At the DFT-HSE06 level, an As dangling bond (backed by one Al, one Ga and one In) with added F near the interface of Al2O3 on As-terminated In0.5Ga0.5As(001) (depth 0.8 Å in In<sub>0.5</sub>Ga<sub>0.5</sub>As from interface 2, between its lower As-terminated (001) face and Al<sub>2</sub>O<sub>3</sub>) (remark: one site in one model; the defect moves or rebonds away from this site; the site was built around H, so may be tight; a lower structure may be missing; the passivant doesn't stay bonded at the defect; not checked against measurements) shows a binding energy (positive if bound) relative to interstitial F 8.6 Å into the In0.5Ga0.5As (Fermi level at the VBM of In0.5Ga0.5As) of 0.82 eV and a binding energy (positive if bound) relative to interstitial F 8.6 Å into the In0.5Ga0.5As (Fermi level at mid-gap of In0.5Ga0.5As) of 1.21 eV.
At the transition-state theory on optB88-vdW//r2SCAN+rVV10 level, bis(tert-butylimido)bis(dimethylamido)molybdenum adsorbed on a full inhibitor layer of butanal (bound by butanal → C4H7O* + ½ H2; 5.9 per nm²) on clean (110) surface of molybdenum (lateral cell area: 1.54 nm²) (remark: not checked against measurements; with estimated vibrations) shows a 150 °C rate constant for desorption as the intact molecule, as log10(k/s⁻¹) of 9.9, a 250 °C rate constant for desorption as the intact molecule, as log10(k/s⁻¹) of 11.8 and a 350 °C rate constant for desorption as the intact molecule, as log10(k/s⁻¹) of 13.0.
According to DFT-HSE06, interstitial O near the a-Al<sub>2</sub>O<sub>3</sub>/a-InGaZnO<sub>4</sub> interface (1.5 Å deep in the amorphous InGaZnO<sub>4</sub> measured from interface #1, number of bonds: 1 to O for charge +2 e, 1 to Al and 1 to Ga for charge -2 e) (remark: one site in one model; one charge is only metastable; the glass itself may hold the carrier; includes a wider rearrangement of the stack; the defect moves or rebonds away from this site; not converged with the cell's size; its depth differs with its charge; this method missed its lab check; includes rebonding) has a mass-weighted distortion ΔQ (-1/-2) of 24.7 amu^½ Å.
According to r2SCAN-D4/SMD//B3LYP-D4, the aqueous cleavage of the Ga-As bond of Ga(OH)2(H2O)-AsH2 (a cluster model of GaAs) by water (3 further explicit waters, in pure water, hydrolysis) (remark: this method missed its lab check; includes the metal's uptake of water; the metal may hold too few waters) has a Gibbs energy change ΔG for forming the prereaction complex from the separated reactants at 25 °C of -11.3 kJ mol⁻¹, a Gibbs free energy of the first transition state (H transfer) relative to the separated reactants at 25 °C of 51.8 kJ mol⁻¹, a relative Gibbs free energy of the intermediate at 25 °C (bond not yet cleaved, nothing new on the metal centre apart from water, separated reactants = 0) of 25.0 kJ mol⁻¹ and a relative free energy of the product complex (PC) at 25 °C, with the sum of the isolated reactants set to zero of -6.5 kJ mol⁻¹.